formula	space group	case	method	remark	result
Al₃Ru₂	I4/mmm	free-standing [100] NW (diameter 0.75 nm), 10 atoms per repeat, as Al6Ru4, 300 K, current along the wire, by projection on atomic spheres	r2SCAN	magnetic here, unlike the bulk, perhaps spuriously; functionals differ widely on its moments; another spin state competes	share of the ballistic conductance (on the undercoordinated atoms) 99.0 %
AlOs	Pm3̄m	freestanding (110) thin film (t = 0.64 nm), 3 atomic layers, 300 K, current along [001], by projection on atomic spheres	r2SCAN	-	share of the ballistic conductance (layer 1 from the top, Al/Os) 31.7 %; share of the ballistic conductance (layer 2 from the top, Al/Os) 36.7 %
osmium monosilicide	Pm3̄m	freestanding (100) thin film (t = 1.03 nm), 7 atomic layers, both faces Si-terminated, 300 K, current along [010], by projection on atomic spheres	r2SCAN	magnetic here, unlike the bulk, perhaps spuriously; functionals differ widely on its moments	share of the ballistic conductance (layer 1 from the top, Si) 13.3 %; share of the ballistic conductance (layer 2 from the top, Os) 22.5 %; share of the ballistic conductance (layer 3 from the top, Si) 5.1 %; share of the ballistic conductance (layer 4 from the top, Os) 18.3 %
tantalum disilicide	P6₂22	freestanding (101̄0) thin film (t = 1.61 nm), 23 atomic layers, both faces Si-terminated and cut 0.66 Å above the next Si layer, 300 K, current along [1-210], by projection on atomic spheres	r2SCAN	-	share of the ballistic conductance (layer 19 from the top, Si) 1.3 %; share of the ballistic conductance (layer 20 from the top, Si) 1.0 %; share of the ballistic conductance (layer 21 from the top, Ta) 15.1 %; share of the ballistic conductance (layer 22 from the top, Si) 1.2 %; share of the ballistic conductance (layer 23 from the top, Si) 5.7 %
rhodium metal	Fm3̄m	freestanding (110) thin film (t = 1.21 nm), 9 atomic layers, with 9.8 F atoms/nm² adsorbed in an ordered layer on the top face, 300 K, current along [1-10], by projection on atomic spheres	r2SCAN	magnetic here, unlike the bulk, perhaps spuriously; functionals differ widely on its moments	share of the ballistic conductance (on the adsorbed F) 1.4 %; share of the ballistic conductance (layer 1 from the top) 11.2 %; share of the ballistic conductance (layer 2 from the top) 12.6 %; share of the ballistic conductance (layer 3 from the top) 11.1 %; share of the ballistic conductance (layer 4 from the top) 9.9 %; share of the ballistic conductance (layer 5 from the top) 10.6 %
cobalt monosilicide	P2₁3	freestanding (100) thin film (t = 1.1 nm), 20 atomic layers, both faces Co/Si-terminated and cut 0.87 Å above the next Co/Si layer, with 5.2 Cl atoms/nm² adsorbed in an ordered layer on the top face, 300 K, current along the more conductive in-plane <100> axis, by projection on atomic spheres	r2SCAN	magnetic here, unlike the bulk, perhaps spuriously; functionals differ widely on its moments	share of the ballistic conductance (layer 18 from the top, Si) 1.9 %; share of the ballistic conductance (layer 19 from the top, Si) 1.8 %; share of the ballistic conductance (layer 20 from the top, Co) 9.6 %
Ag	Fm-3m	free-standing 0.71 nm thick (111) film, 3 atomic layers, with 6.9 O atoms/nm² adsorbed in an ordered layer on the top face, 300 K, current along [10-1], by projection on atomic spheres	r2SCAN	magnetic here, unlike the bulk, perhaps spuriously	share of the ballistic conductance (on the adsorbed O) 13.3 %; share of the ballistic conductance (layer 1 from the top) 23.0 %; share of the ballistic conductance (layer 2 from the top) 31.5 %; share of the ballistic conductance (layer 3 from the top) 32.2 %
Al₃Pd₂	P3̄m1	free-standing [21̄1̄0] NW (diameter 0.98 nm), 20 atoms per repeat, as Al12Pd8, 300 K, current along the wire, by projection on atomic spheres	r2SCAN	-	share of the ballistic conductance (on the undercoordinated atoms) 79.0 %